Crystal & Symmetry & System & Functional & Remark & Result \\
\hline
formation of EtCp_ads and H_ads from EtCpH_ads on the Ir(100) slab & - & EtCpH: 1-ethylcyclopentadiene & harmonic transition-state theory on r²SCAN+rVV10//rev-vdW-DF2 & the same calculation in rev-vdW-DF2 missed its lab check on barriers & log10 of the forward rate constant in s⁻¹ (200 °C) 11.6; log10 of the forward rate constant in s⁻¹ (300 °C) 12.0; log10 of the forward rate constant in s⁻¹ (400 °C) 12.2; log10 of the backward rate constant in s⁻¹ (300 °C, per site at unit coverages) 2.9; log10 of the reaction probability per collision from the gas (300 °C) 0.0 \\
3-atom Nb cluster on θ-TaN(0001) with a full layer of NH in the sites of the next N & - & lowest flat-lying form & PBEsol & an idealized termination & shortest Nb-Nb distance within the cluster 2.73 Å; shortest distance to a surface N atom 2.06 Å; net Bader charge on the cluster 2.70 e; net Hirshfeld spin moment on the cluster 0.0 μB; adhesion energy against the free cluster frozen in this shape (positive if bound) 8.62 eV \\
reaction Mo(PhMe)2* → Mo(cyclo[C(CH2)CHCHCHCHCH])(PhMe)* + H* on Mo(110) precovered with 9.1 O per nm² & - & 1.75 nm² cell & rev-vdW-DF2 & this method missed its lab check on clean surfaces' barriers; includes a transfer of charge that depends on the cell, and is probably overstated; the barrier may be too high, as the path starts above the reactants' lowest state; the layer rearranges into a higher form than its reference, and a lower one may exist & activation barrier from the adsorbed reactant 1.14 eV \\
nitrided SiO$_2$ on Si$_{0.75}$Ge$_{0.25}$(110) strained to the Si lattice constant & - & Si atom (bonded to 1 O at 1.64 Å and 3 Si at 2.35 to 2.37 Å; bonded to the added O; 1.1 Å into the Si0.75Ge0.25 from the interface) at an N dangling bond (backed by two Si) with O in place of the N (charge 0; 0.1 Å into the amorphous SiO2 from the interface) in a stack & HSE06 & one small model of the interface & intrinsic-atomic-orbital (IAO) charge of Si (ground state) 0.50 e \\
an extra Ag atom in organosilicate glass (SiCOH) with one methyl group to each Si & - & mean over cells' lowest sites & HSE06 on r²SCAN geometries & not checked against measurements; the glass is a bond-switching model & transition level above valence band (+1/0) 3.90 eV; transition level above valence band (0/-1) 5.07 eV \\
amorphous ternary oxide containing indium and gallium in a mole ratio of 1 to 5 & - & H atom (neighbours Ga at 1.66 Å (which has 3 O), Ga at 1.78 Å (4 O); nearest O at 2.60 and 2.62 Å) at an O vacancy holding one H (charge +1; as H on metal; the missing O was bonded to 3 Ga; nearest metals Ga at 1.7 Å, Ga at 2.1 Å, Ga at 2.2 Å, Ga at 3.4 Å and Ga at 3.6 Å) & r2SCAN & such values missed their lab check, which had only other elements; a learned potential made the glass; the structure isn't a minimum in HSE06 & quadrupole coupling C_Q of ²H 0.078 MHz; field-gradient asymmetry η 0.26 \\
the reaction CCCHC(O)CO* → CCCHC(C)O* + O* on Rh(100) & - & - & harmonic transition-state theory on rev-vdW-DF2 & this method missed its lab check on barriers & log10 of the forward rate constant in s⁻¹ (200 °C) 1.4; log10 of the forward rate constant in s⁻¹ (300 °C) 3.4; log10 of the forward rate constant in s⁻¹ (400 °C) 4.8; log10 of the backward rate constant in s⁻¹ (300 °C, per site at unit coverages) 3.4 \\
interstitial O in amorphous In-Ga-Zn oxide (In:Ga:Zn = 1:4:1) & - & at a site where it rests at charge 0 as a peroxide ion, with O bonded to Ga at 1.92 Å, Ga at 1.95 Å, and O bonded to Ga at 2.03 Å, Zn at 2.06 Å, Fermi level at the conduction band minimum, against ½O2 & HSE06 & a learned potential made the glass; not checked against measurements, and a related check on crystals missed; a single hole may be bound too weakly; one site in one model; includes a lasting rearrangement of the glass & formation energy (charge -1) -0.03 eV \\
Si & - & carbon–chlorine complex (C$_{\mathrm{Si}}$–Cl$_{\mathrm{i}}$), net spin 0 μB at charge +1 and 1 μB at charge 0 & DD-r²SCAN & such values missed their lab check & relaxation energy (charge +1, from the geometry of charge 0) 0.22 eV; Huang Rhys factor (charge +1, from the geometry of charge 0) 7.8; effective phonon energy (charge +1, along the +1/0 configuration coordinate) 29 meV; effective phonon energy (charge 0, along the +1/0 configuration coordinate) 24 meV; emission width at 0 K (hole capture at charge 0) 0.18 eV \\
gaseous SePhCl & - & name: chloro(phenyl)selenium & binary-encounter-Bethe (BEB) theory on G0W0 levels//ωB97X-D3(BJ) & not checked against measurements & electron-impact ionization rate coefficient (Maxwellian electrons, kT = 2 eV) 8.2e-16 m³/s; electron-impact ionization rate coefficient (Maxwellian electrons, kT = 3 eV) 5.9e-15 m³/s; electron-impact ionization rate coefficient (Maxwellian electrons, kT = 5 eV) 3.4e-14 m³/s; electron-impact ionization rate coefficient (Maxwellian electrons, kT = 10 eV) 1.6e-13 m³/s \\
clean amorphous Al$_2$O$_3$ surface & - & intact adsorbed aniline, coverage 0.90 per nm² & r²SCAN on r²SCAN+rVV10 geometries & one small patch, and a learned potential made the glass & shift of the vacuum level by the adsorbate (relative to the adsorbate-free surface) -1.26 eV \\
As substituting for Si at the metastable form of the coincidence interface of Si-terminated NiSi2(111) with O-terminated α-quartz SiO2(0001) & - & most stable site, one solute atom per 0.88 nm², matched at 7:4 surface cells, rotated by 19.1°, SiO2 strained by 2.4% and 2.4% & r2SCAN & an idealized interface, with no sites tried inside the SiO2; the partner has distorted; the clean interface may be only metastable & shortest As-Ni distance from the solute 2.38 Å; shortest As-Si distance from the solute 2.72 Å; Bader charge of the As solute -0.15 e; Voronoi volume of the As solute 23.4 Å³ \\
OH/NH-terminated β-Si$_3$N$_4$(0001) with 6.0 OH nm⁻² and 6.0 NH nm⁻² & - & Cl atom (bonded to Si; accepting 2 H bonds from O) of intact adsorbed Si2Cl6, coverage 0.67 per nm² & PBEsol ΔSCF on r²SCAN+rVV10 geometries & not checked against measurements; the surface is metastable, as it has a lower form; partly dissociated, with a bond stretched by over 18%; a bond of the surface opens & core-level Cl 2p3/2 binding-energy shift (relative to Cl bonded to Si in gaseous Si2Cl6) -2.57 eV \\
TS2 of aqueous HF/HCl etching of the Si-N bond in Si(NH$_2$)$_2$(OH)-NH$_2$, a silicon nitride cluster & - & 3 further explicit waters, etchant at 1 mol/L, its parts already together, associative path; at this point: 2 H transfers & B3LYP-D4/C-PCM & - & Si-N distance (bond to the leaving group) 1.990 Å; magnitude of the imaginary frequency 724 cm-1 \\
amorphous ternary oxide containing indium and gallium in a mole ratio of 1 to 2 & - & Ga atom (bonded to 4 O; 2.59 Å from the defect) at interstitial H (charge -1; as a hydroxyl; nearest metals In at 2.5 Å, In at 2.5 Å, Ga at 2.5 Å, Ga at 2.6 Å and In at 2.6 Å) & r2SCAN & not checked against measurements; a learned potential made the glass; metals trap two of the electrons, and in HSE06 such forms are almost never as stable as charge +1; without the cell's charged background, about 0.2 eV higher per unit of positive charge; with the core hole its sign may differ & initial-state Ga 1s binding-energy shift (relative to its element's mean in the defect-free film) -0.08 eV; initial-state Ga 1s binding-energy shift (relative to the same atom without the defect) 0.32 eV \\
4H-SiC & P63mc & Mg on Si's site next to N on C's site, 4H polytype, charge 0, spin 1/2, on the hexagonal site of C and the quasi-cubic site of Si, about C1 symmetry, nucleus: C with 4 Si at 1.88 to 1.90 Å, 2.88 Å from the atom with the most spin, the higher in isotropic coupling's size of 2 such & r²SCAN on HSE06 geometries & in a test radical the isotropic part was over 25% off the all-electron value & isotropic ¹³C hyperfine coupling a 16.0 MHz; axial ¹³C hyperfine coupling b (A∥ = a + 2b) 7.03 MHz \\
amorphous Ga2O3 & - & Ga atom (bonded to 5 O; 3.52 Å from the defect) at interstitial H (charge -1; as H on metal; nearest metals Ga at 1.6 Å, Ga at 2.5 Å, Ga at 3.0 Å, Ga at 3.2 Å and Ga at 3.3 Å) & r2SCAN & not checked against measurements; a learned potential made the glass; usually not the lowest form at this charge; includes a lasting rearrangement of the glass; without the cell's charged background, about 0.2 eV higher per unit of positive charge; with the core hole its sign may differ & initial-state Ga 1s binding-energy shift (relative to its element's mean in the defect-free film) 0.03 eV; initial-state Ga 1s binding-energy shift (relative to the same atom without the defect) -0.18 eV \\
hydroxylated rutile SnO$_2$(110) with 4.7 terminal OH and 4.7 bridging OH per nm² & - & reaction O-In(acac)2* + H2O → O-In(OH)(acac)* + Hacac (co-reactant's ligand exchange; following O-H* + In(acac)3 → O-In(acac)2* + Hacac; the grafted In is bonded to one O and one OH of the surface), 1.29 nm² cell & HSE06-D3(BJ)//r²SCAN+rVV10 & r2SCAN+rVV10 missed its lab check on barriers; a higher saddle may lie on the way; other bonds change too; sensitive to the slab's thickness & reverse barrier (from the adsorbed products) 0.54 eV; overall barrier (largest rise from any state to a later one, desorption included) 1.29 eV \\
Al vacancy near the interface of Si$_3$N$_4$ on the polar faces of Al$_{0.25}$Ga$_{0.75}$N & - & 5.8 Å into the Al0.25Ga0.75N from interface 1, the metal face, (0001), of Al0.25Ga0.75N against Si3N4, at a site bonded to 4 N & HISS & one site in one model; the defect moves or rebonds away from this site; the same calculation in HSE06 missed its lab check & transition level above valence band of Al0.25Ga0.75N (+4/+3) 0.53 eV; transition level above valence band of Al0.25Ga0.75N (+3/0) 1.23 eV \\
Ni$_2$Si (nickel silicide) & Pnma & lithium-for-silicon substitution (Li$_{\mathrm{Si}}$) & r2SCAN & not checked against measurements & solution energy (against bulk Li and bulk Si) 0.96 eV \\
clean (111) facet of bixbyite-structured In$_2$O$_3$ & - & Si atom (in Cl2HSi; bonded to H and 2 Cl, and to O of the surface) of reacted SiHCl3 (split into Cl2HSi (on O) and Cl (on In)), coverage 0.56 per nm² & r²SCAN ΔSCF on r²SCAN+rVV10 geometries & not checked against measurements; other products may be lower & core-level Si 2p3/2 binding-energy shift (relative to Si bonded to H and 3 Cl in gaseous SiHCl3) -1.28 eV; initial-state part of the Si 2p3/2 shift (relative to Si bonded to H and 3 Cl in gaseous SiHCl3) -0.19 eV; final-state (screening) part of the Si 2p3/2 shift (relative to Si bonded to H and 3 Cl in gaseous SiHCl3) -1.09 eV \\
first transition structure for hydrolytic scission of the Si-O bond of Si(OSiH$_3$)(OH)$_2$-OSiH$_3$, a molecular model of SiO$_2$, in water & - & 6 further explicit waters, in pure water, associative path; at this point: Si-O forms and H transfer & ωB97M-V/SMD//B3LYP-D4 & - & Si-O Wiberg bond order (bond to the leaving group) 0.58; intrinsic atomic orbital charge on the central Si 1.86 e; intrinsic atomic orbital charge on the leaving O -1.04 e; Si-O Wiberg bond order (forming bond) 0.43 \\
ordered In$_{0.5}$Al$_{0.5}$P & P-4m2 & interstitial platinum atom (Pt$_{\mathrm{i}}$) & r2SCAN & - & distance from the Pt atom to its nearest neighbour, P (charge +2) 2.17 Å; distance from the Pt atom to its nearest neighbour, P (charge +1) 2.25 Å; distance from the Pt atom to its nearest neighbour, P (charge 0) 2.35 Å \\
HfO$_2$ with an interfacial layer of SiO$_2$ on Si$_{0.5}$Ge$_{0.5}$(001) strained to match silicon & - & Hf atom (bonded to 5 O at 1.89 to 2.20 Å; 2.8 Å into the amorphous HfO2 from the SiO2/HfO2 interface nearest the channel's lower face) in a stack & HSE06 & one small model of the interface; the alloy is an ordered stand-in & intrinsic-atomic-orbital (IAO) charge of Hf (ground state) 1.59 e \\
gaseous Pt(C2H5)(CH3)(cod) & - & cod: 1,5-cyclooctadiene & ωB97X-D3(BJ) & - & dipole moment 3.82 D \\
RuCl(CO)$_3$* + AlH$_3$Cl* -> RuHCl(CO)$_3$* + AlH$_2$Cl* on Al/Ru-terminated RuAl (110) & - & - & harmonic transition-state theory on rev-vdW-DF2 & this method missed its lab check on barriers; further bonds break past the saddle & log10 of the forward rate constant in s⁻¹ (200 °C, per site at unit coverages) 6.3; log10 of the forward rate constant in s⁻¹ (300 °C, per site at unit coverages) 7.6; log10 of the forward rate constant in s⁻¹ (400 °C, per site at unit coverages) 8.6; log10 of the backward rate constant in s⁻¹ (300 °C, per site at unit coverages) 2.9 \\
aminated monoclinic HfO$_2$(001) (bridging NH$_2$: 3.8 nm⁻², bridging OH: 3.8 nm⁻²) & - & N atom (in F2N; bonded to 2 F, and to N of the surface) of reacted NF3 (split into F2N (on N) and F (on Hf)), coverage 0.95 per nm² & r²SCAN ΔSCF on r²SCAN+rVV10 geometries & not checked against measurements; the surface is metastable, as it has a lower form; other products may be lower; less sure, as electrons probably drifted into a level that the hole pulls down & core-level N 1s binding-energy shift (relative to N bonded to 3 F in gaseous NF3) -4.27 eV; final-state (screening) part of the N 1s shift (relative to N bonded to 3 F in gaseous NF3) -2.10 eV \\
ZrSi$_2$ (zirconium silicide) & Cmcm & niobium-for-silicon substitution (Nb$_{\mathrm{Si}}$), the lowest of the inequivalent sites & RPBE on r²SCAN geometries & not checked against measurements & solution energy (against bulk Nb and bulk Si) 1.36 eV \\
gaseous BMe2(SiMe3) & - & name: dimethyl(trimethylsilyl)borane & PBE0-D3(BJ)//ωB97X-D3(BJ) & not checked against measurements & vertical ionization energy 8.63 eV; adiabatic ionization energy 7.72 eV \\
cubic Y$_2$O$_3$ & - & aluminum–zirconium complex (Al$_{\mathrm{Y}}$–Zr$_{\mathrm{Y}}$), in its lowest form at each charge & DD-r²SCAN & its two charges lie on unlike sites or axes; not checked against measurements & transition level above valence band (+2/+1) 1.45 eV; pressure coefficient of the transition level's height above the valence band (+2/+1) 14 meV/GPa; pressure coefficient of the transition level's depth below the conduction band (+2/+1) 15 meV/GPa \\
a-GeSe$_2$ & - & reaction Ge-Se + H2S → Ge-SH + H-Se of one molecule with one Ge-Se bond, at one 2.36 Å bond picked as typical, with the attacked Ge bonded to 4 Se, and the leaving Se to 2 Ge at an angle of 102° to the bond & r²SCAN+rVV10 & not checked against measurements; a learned potential made the glass & energy of the molecule beside the bond before it reacts (relative to the free gas and the empty glass) 0.43 eV \\
Sb-site-doped InSb (F-43m) with 4.5×10²⁰ S atoms per cm³ (3.12% of that sublattice) & - & periodic array of neutral dopants, at the undoped r2SCAN+rVV10 lattice & r2SCAN & not checked against measurements; rough, as the carriers share unlike valleys & mean linear lattice strain if the cell were freed -0.119 %; linear lattice strain per dopant density -2.64 Å³; theoretical change in the band gap from the dopants' lattice strain alone 0.022 eV \\